Calculated properties

[PBEsol] CsK2Br3 (#164): static dielectric constant = 5.6
[PBEsol] Ni5Al3 (#65), +3% equibiaxial strain in (010), other strain components zero (remark: without LO-TO splitting): highest zone-center phonon = 360 cm-1
[HSE06] Ca4GeSe5 (#79) (remark: without LO-TO splitting): highest zone-center phonon = 206 cm-1
[PBEsol] Mg6CdZn (I4/mmm): formation energy = -0.03 eV/atom
[HSE06] Mg2PbSe4 (#121): theoretical band gap = 1.80 eV
[HSE06] Ru4RhAg (#187): theoretical band gap = 0.00 eV
[r²SCAN] ZrP (#225): formation energy = -1.52 eV/atom
[TM] Ca3SeO6 (#148): hole mass (harmonic mean over directions) = 2.353 m_e